Calculated properties

## amorphous SiO2 with 4.1 OH per nm², reaction OH* + phenol → OPh* + H2O, 1.45 nm² cell, gas at 10 Pa
transition-state theory on ωB97M-V//r²SCAN+rVV10 results
remark: r2SCAN+rVV10 missed its lab check on sticking probabilities; one patch of a glass that a learned potential made; the slab has a lower form
log10 of the reverse rate constant in s⁻¹ at 250 °C: 1.8
log10 of the probability of reaction per gas-surface collision at 250 °C: -8.9

## amorphous MoO3 with 4.1 OH per nm² (a model of molybdenum's native oxide), reaction [C2H5O]* + MoCl5 → Cl* + [C2H5O]MoCl4 at a full inhibitor layer of ethanol (bound by EtOH + OH* → C2H5O* + H2O; 3.4 per nm²), 1.46 nm² cell, gas at 10 Pa
transition-state theory on HSE06-D3(BJ)//r²SCAN+rVV10 results
remark: not checked against measurements; from a constrained structure, not a true saddle; in the adsorbed product the ligand only bridges to the surface; one patch of a glass that a learned potential made; the products lie above the transition state; with estimated vibrations
log10 of the reverse rate constant in s⁻¹ at 400 °C: 10.5

## model of the native oxide film on cobalt, wurtzite CoO(0001) with bridging OH at a surface density of 5.7 nm⁻², reaction MoOF4 → MoOF3* + F*, 1.40 nm² cell, gas at 10 Pa
transition-state theory on r²SCAN+rVV10 results
remark: this method missed its lab check on sticking probabilities; a higher saddle may lie on the way; other bonds change too
log10 of the reverse rate constant in s⁻¹ at 250 °C: 6.3

## bare (100) face of TiN, reaction MoCl5 → MoCl4* + Cl* at a full inhibitor layer of pivalic acid (bound by tBuCOOH → C5H9O2* + ½ H2; 3.9 per nm²), 1.78 nm² cell, gas at 10 Pa
transition-state theory on r²SCAN+rVV10 results
remark: not checked against measurements; a product has no bond to the surface, and might desorb; an unconfirmed saddle; each molecule is taken to wait as the bound ion; the reference layer relaxed to a lower form; with estimated vibrations
log10 of the reverse rate constant in s⁻¹ at 400 °C: -0.5

## amorphous Si3N4 with 4.3 NH2 and 4.3 NH per nm², reaction N-H* + SiH2I2 → N-SiH2I* + HI, 1.16 nm² cell, gas at 10 Pa
transition-state theory on HSE06-D3(BJ)//r²SCAN+rVV10 results
remark: r2SCAN+rVV10 missed its lab check on sticking probabilities; its edge-sharing tetrahedra may be unusually reactive; one patch of a glass that a learned potential made; the adsorbed by-product has given its proton to another atom; the slab has a lower form
log10 of the reverse rate constant in s⁻¹ at 250 °C: 2.7

## bare Ru(0001), reaction MoCl5 → MoCl5* (between the inhibitors) at a full inhibitor layer of ethanol (bound by EtOH → C2H5O* + ½ H2; 5.7 per nm²), 1.57 nm² cell, gas at 10 Pa
transition-state theory on r²SCAN+rVV10 results
remark: not checked against measurements; from a constrained structure, not a true saddle; the inhibitors move aside, over an unknown barrier; the top may be a constrained point on the way into the layer; with estimated vibrations
log10 of the reverse rate constant in s⁻¹ at 400 °C: 1.3
log10 of the probability of reaction per gas-surface collision at 400 °C: 0.0

## bare W(110), reaction ZrCp(NMe2)3 → C11H22N3Zr* + H* (by C-H scission; ZrCp(NMe2)3 = (cyclopentadienyl)tris(dimethylamido)zirconium), 1.13 nm² cell, gas at 10 Pa
transition-state theory on rev-vdW-DF2//r²SCAN+rVV10 results
remark: this method missed its lab check on sticking probabilities; crowded by its periodic images
log10 of the reverse rate constant in s⁻¹ at 250 °C: 3.1
log10 of the probability of reaction per gas-surface collision at 250 °C: 0.0

## amorphous Al₂O₃ with 7.2×10¹⁴ OH/cm², reaction OH* + Hacac → acac* + H2O (Hacac = acetylacetone (enol)), 1.11 nm² cell, gas at 10 Pa
transition-state theory on ωB97M-V//r²SCAN+rVV10 results
remark: r2SCAN+rVV10 missed its lab check on sticking probabilities; one patch of a glass that a learned potential made; other bonds change too; the slab has a lower form
log10 of the reverse rate constant in s⁻¹ at 250 °C: 9.9

## amorphous HfO₂ with 6.7×10¹⁴ OH/cm², reaction O-H* + Hf(NEtMe)4 → O-Hf(NEtMe)3* + HNEtMe (Hf(NEtMe)4 = tetrakis(ethylmethylamido)hafnium) at a full inhibitor layer of bis(dimethylamino)dimethylsilane (bound by SiMe2(NMe2)2 + H* → SiC4H12N* + C2H7N; 1.7 per nm²), less one molecule per cell,, 1.19 nm² cell, gas at 10 Pa
transition-state theory on optB88-vdW//r²SCAN+rVV10 results
remark: not checked against measurements; one patch of a glass that a learned potential made; other bonds change too; with estimated vibrations
log10 of the reverse rate constant in s⁻¹ at 250 °C: 12.9
log10 of the probability of reaction per gas-surface collision at 250 °C: 0.0

## 4H-SiC(0001) surface with each outermost Si atom capped by a single H, reaction Si-H* + Ru(EtCp)2 → Si-Ru(EtCp)* + EtCpH (Ru(EtCp)2 = bis(ethylcyclopentadienyl)ruthenium), 0.98 nm² cell, gas at 10 Pa
transition-state theory on r²SCAN+rVV10 results
remark: this method missed its lab check on sticking probabilities; a lower path may exist; on the hexagonally stacked one of this polytype's two terraces; the saddle covers only part of the step; the saddle may be that of another motion
log10 of the reverse rate constant in s⁻¹ at 250 °C: 12.6
log10 of the probability of reaction per gas-surface collision at 250 °C: -31.9

## bare (110) face of molybdenum, reaction C6H17N2Si* + H2 → SiMe2(NMe2)2 + H* at a full inhibitor layer of bis(dimethylamino)dimethylsilane (bound by SiMe2(NMe2)2 → SiC6H17N2* + ½ H2; 2.0 per nm²), 1.54 nm² cell, gas at 10 Pa
transition-state theory on rev-vdW-DF2//r²SCAN+rVV10 results
remark: r2SCAN+rVV10 missed its lab check on layers' densities and losses; a barrierless path may exist; a higher saddle may lie on the way
log10 of the reverse rate constant in s⁻¹ at 250 °C: 10.8
log10 of the probability of reaction per gas-surface collision at 250 °C: -2.7